We ran r2SCAN+rVV10 on the reaction H* + H* → H2(g) (recombinative desorption) at two neighbouring top atoms (Ga-H and Ga-H) on H-covered GaN(0001) (H on three top atoms in four, 1.05 nm² cell) (remark: this method missed its lab check on barriers) and found that its activation energy barrier (Ea) is 2.55 eV and its reverse activation energy from the adsorbed products is 0.36 eV.
When the reaction SiH4(g) + Cl* → H* + SiH3Cl(g) (exchange with a surface group; the two bonds swap partners) at a surface Si atom on Si(001)-(2×1):Cl at an in-plane strain of −3.0% (2.22 nm² cell) is calculated with HSE06-D3(BJ)//r2SCAN+rVV10 (remark: not checked against measurements), the activation energy from the adsorbed state is 1.61 eV, the apparent activation energy (TS relative to the separated reactants) is 1.46 eV and the reverse activation energy from the adsorbed products is 1.24 eV.
We ran RPBE//r2SCAN+rVV10 on the reaction O-H* + AlMe2Cl → O-AlMeCl* + CH4 (first ligand exchange) on hydroxylated monoclinic HfO2(-111), with 2.3 terminal OH and 2.3 bridging OH per nm² (1.31 nm² cell) (remark: r2SCAN+rVV10 missed its lab check on barriers) and found that its activation energy from the adsorbed state is 0.64 eV, its ΔE‡ relative to separated reactants is -0.13 eV and its reverse activation energy relative to the adsorbed products is 2.04 eV.
We ran r2SCAN+rVV10 on the reaction Si-N + H2 → Si-H + H-N of one molecule with one Si-N bond in hydrogenated amorphous silicon nitride (SiN:H) with 20% H (modelled as Si44N62H26) (at one 1.88 Å bond picked for a low transition state, with the attacked Si bonded to 4 N, and the leaving N to 3 Si at angles of 119° and 129° to the bond) (remark: barely checked against measurements; the glass is a bond-switching model; probably about 0.2 eV too low, to judge by coupled cluster on molecules) and found that its transition-state energy above the molecule's lowest state beside the bond is 1.01 eV.